Simulation summary

Calculations on a regular Si atom (as a self-trapping site) near the interface of nitrided SiO2 on Si(001) (2.8 Å into the amorphous SiO2 from interface 1, at a site bonded to 2 N + 2 O, Fermi level at the VBM of Si) with HISS (remark: one site in one model; not checked against measurements) yield an energy to form charge state 0 from the neutral as-built site of 0.00 eV.